DFT results

(101)-oriented tetragonal intermetallic TaW surface (space group P4/nmm) | DFT-PBE | electron work function: 4.34 eV
cubic tantalum manganese iron silicide (TaMnFeSi) (space group F-43m), (110) surface plane, spin-restricted | DFT-r2SCAN | electron work function: 4.54 eV
(110)-oriented cubic intermetallic Y2PdAg surface (space group Fm-3m) | DFT-r2SCAN | electron work function: 3.26 eV
Yb3GeO (space group Pnma), (120) surface | r²SCAN+rVV10 | electron work function: 2.93 eV
tetragonal hafnium germanide (Hf2Ge) (space group I4/mcm), (112) surface plane | DFT-r2SCAN | electron work function: 3.67 eV
breithauptite (NiSb), (20-21) surface plane, spin-restricted | DFT-PBE | electron work function: 4.54 eV
(100)-oriented cubic CaAuBi surface | DFT-r2SCAN | electron work function: 3.62 eV
ZrGaSn (space group Cmmm), (100) surface | DFT-r2SCAN | electron work function: 3.92 eV
(211)-oriented tetragonal intermetallic Os2Be surface (space group I4/mcm) | DFT-PBE | electron work function: 5.06 eV
(10-12)-oriented hexagonal intermetallic BaLaAu surface (space group P63/mmc) | r²SCAN+rVV10 | electron work function: 2.41 eV
(001)-oriented B19 MoIr surface | DFT-r2SCAN | electron work function: 5.02 eV
(103)-oriented tetragonal intermetallic Ti2Ta surface (space group I4/mmm) | DFT-PBE | electron work function: 4.34 eV
tetragonal tantalum silicide (Ta2Si) (space group I4/mcm), (211) surface plane | r²SCAN+rVV10 | electron work function: 4.47 eV
AcNiGe2 (space group Cmcm), (130) surface, no spin | DFT-r2SCAN | electron work function: 3.91 eV
orthorhombic lanthanum nickel germanide (LaNiGe2) (space group Cmcm), (001) surface plane, spin-restricted | DFT-r2SCAN | electron work function: 3.82 eV
cubic lanthanum palladium sulfide (LaPd3S4) (space group Pm-3n), (211) surface plane | r²SCAN+rVV10 | electron work function: 4.88 eV
monoclinic praseodymium iron cobalt silicide (Pr2FeCoSi6) (space group Cm), (010) surface plane, spin-restricted | DFT-r2SCAN | electron work function: 3.97 eV
(0001)-oriented rhombohedral intermetallic Er5Pt4 surface (space group R-3m) | DFT-r2SCAN | electron work function: 2.58 eV
ThP2 (space group P21/m), (201) surface | r²SCAN+rVV10 | electron work function: 3.84 eV
YPd2Si (space group Pnma), (110) surface | DFT-r2SCAN | electron work function: 3.98 eV
NiSn2 (space group Fm-3m), (111) surface, no spin | r²SCAN+rVV10 | electron work function: 4.39 eV
(211)-oriented tetragonal intermetallic PdPb2 surface (space group I4/mcm) | r²SCAN+rVV10 | electron work function: 4.08 eV
(111)-oriented L12 TiIr3 surface | DFT-PBE | electron work function: 4.99 eV
trigonal rubidium hafnium nitride (RbHf2N3) (space group P-3m1), (0001) surface plane | r²SCAN+rVV10 | electron work function: 1.82 eV